Computed values

PBE0-D3(BJ) on r2SCAN+rVV10 geometries run on amorphous Nb2O5, reaction Nb-O + H2O → Nb-OH + H-O of one molecule with one Nb-O bond, at one 1.88 Å bond picked for a low transition state, with the attacked Nb bonded to 5 O, and the leaving O to 2 Nb at an angle of 99° to the bond (remark: a learned potential made the glass; the molecule splits at another bond first; the attacked bond doesn't fully break) finished: theoretical Eg(Γ) of the product cell = 4.91 eV
r2SCAN+rVV10 run on SiO2 in non-crystalline form, reaction Si-O + H2 → Si-H + H-O of one molecule with one Si-O bond, at one 1.64 Å bond picked for a low product, with the attacked Si bonded to 4 O, and the leaving O to 2 Si at an angle of 157° to the bond (remark: a learned potential made the glass) finished: theoretical electronic gap of the cell at k = 0 before the gas molecule enters = 6.22 eV, theoretical Γ-point electronic gap of the cell in the initial state (molecule in place, not yet reacted) = 6.24 eV, theoretical transition-state band gap at Γ = 5.82 eV, theoretical Eg(Γ) of the product cell = 6.17 eV
PBE0-D3(BJ) on r2SCAN+rVV10 geometries run on phosphosilicate glass (P/Si molar ratio 0.125, simulated as Si32P4O74), reaction P-O + HF → P-F + H-O of one molecule with one P-O bond, at one 1.58 Å bond picked for a low transition state, with the attacked P bonded to 4 O, and the leaving O to 2 P at an angle of 132° to the bond (remark: the glass is a bond-switching model; the highest of 3 saddles; the H passes by way of another atom; a higher saddle may lie on the way) finished: theoretical transition-state band gap at Γ = 6.85 eV
PBE0-D3(BJ) on r2SCAN+rVV10 geometries run on InGaZnO4 in non-crystalline form, reaction Ga-O + H2 → Ga-H + H-O of one molecule with one Ga-O bond, at one 2.01 Å bond picked as typical, with the attacked Ga bonded to 5 O, and the leaving O to 2 Ga and 2 Zn at angles of 89°, 106° and 126° to the bond (remark: a learned potential made the glass; reducing the cations instead may be far more favourable) finished: theoretical transition-state band gap at Γ = 3.22 eV, theoretical Eg(Γ) of the product cell = 3.40 eV
PBE0-D3(BJ) on r2SCAN+rVV10 geometries run on Zn2SiO4 in non-crystalline form, reaction Si-O + HF → Si-F + H-O of one molecule with one Si-O bond, at one 1.61 Å bond picked as typical, with the attacked Si bonded to 4 O, and the leaving O to 1 Si and 2 Zn at angles of 130° and 139° to the bond (remark: a learned potential made the glass) finished: theoretical electronic gap of the cell at k = 0 before the gas molecule enters = 4.85 eV
PBE0-D3(BJ) on r2SCAN+rVV10 geometries run on BPSG (Si28B6P4O75 model, Si:B:P = 14:3:2), reaction Si-O + H2O → Si-OH + H-O of one molecule with one Si-O bond, at one 1.62 Å bond picked as typical, with the attacked Si bonded to 4 O, and the leaving O to 2 Si at an angle of 143° to the bond (remark: the glass is a bond-switching model) finished: theoretical electronic gap of the cell at k = 0 before the gas molecule enters = 7.73 eV, theoretical Γ-point electronic gap of the cell in the initial state (molecule in place, not yet reacted) = 7.77 eV, theoretical transition-state band gap at Γ = 7.69 eV, theoretical Eg(Γ) of the product cell = 7.71 eV
PBE0-D3(BJ) on r2SCAN+rVV10 geometries run on amorphous SiO_x (x = 1.5) in a supercell of composition Si44O66, reaction Si-Si + HF → Si-F + H-Si of one molecule with one Si-Si bond, at one 2.33 Å bond picked for a low transition state, with the attacked Si bonded to 2 O and 2 Si, and the leaving Si to 2 O and 2 Si at angles of 101°, 111° and 122° to the bond (remark: the glass is a bond-switching model; the highest of 2 saddles) finished: theoretical transition-state band gap at Γ = 4.41 eV
PBE0-D3(BJ) on r2SCAN+rVV10 geometries run on GeO2 in non-crystalline form, reaction Ge-O + HF → Ge-F + H-O of one molecule with one Ge-O bond, at one 1.75 Å bond picked as typical, with the attacked Ge bonded to 4 O, and the leaving O to 2 Ge at an angle of 132° to the bond (remark: a learned potential made the glass) finished: theoretical electronic gap of the cell at k = 0 before the gas molecule enters = 5.89 eV, theoretical Γ-point electronic gap of the cell in the initial state (molecule in place, not yet reacted) = 5.91 eV
PBE0-D3(BJ) on r2SCAN+rVV10 geometries run on Al2SiO5 in non-crystalline form, reaction Si-O + NH3 → Si-NH2 + H-O of one molecule with one Si-O bond, at one 1.61 Å bond picked as typical, with the attacked Si bonded to 4 O, and the leaving O to 1 Si and 1 Al at an angle of 150° to the bond (remark: a learned potential made the glass; the highest of 2 saddles; the attacked bond doesn't fully break; a higher saddle may lie on the way) finished: theoretical transition-state band gap at Γ = 6.21 eV
PBE0-D3(BJ) on r2SCAN+rVV10 geometries run on non-crystalline SiC hydrogenated to 42 at.% H (cell formula Si40C44H60), reaction Si-Si + HCl → Si-Cl + H-Si of one molecule with one Si-Si bond, at one 2.49 Å bond picked for a low product, with the attacked Si bonded to 1 H, 2 C and 1 Si, and the leaving Si to 3 C and 1 Si at angles of 98°, 107° and 135° to the bond (remark: the glass is a bond-switching model; the highest of 3 saddles) finished: theoretical transition-state band gap at Γ = 2.84 eV
PBE0-D3(BJ) on r2SCAN+rVV10 geometries run on amorphous silicon oxyfluoride (SiOF) whose F atomic fraction is 7% (represented by Si36F8O68), reaction Si-F + HBr → Si-Br + HF of one molecule with one Si-F bond, at one 1.58 Å bond picked for a low product, with the attacked Si bonded to 1 F and 3 O, and the leaving F to 1 Si (remark: the glass is a bond-switching model) finished: theoretical electronic gap of the cell at k = 0 before the gas molecule enters = 8.45 eV, theoretical Γ-point electronic gap of the cell in the initial state (molecule in place, not yet reacted) = 7.06 eV, theoretical transition-state band gap at Γ = 7.71 eV, theoretical Eg(Γ) of the product cell = 7.66 eV
PBE0-D3(BJ) on r2SCAN+rVV10 geometries run on Si2N2O in non-crystalline form, reaction Si-N + H2 → Si-H + H-N of one molecule with one Si-N bond, at one 1.77 Å bond picked for a low transition state, with the attacked Si bonded to 4 N, and the leaving N to 3 Si at angles of 120° and 132° to the bond (remark: a learned potential made the glass) finished: theoretical electronic gap of the cell at k = 0 before the gas molecule enters = 5.91 eV, theoretical Γ-point electronic gap of the cell in the initial state (molecule in place, not yet reacted) = 5.93 eV, theoretical Eg(Γ) of the product cell = 5.79 eV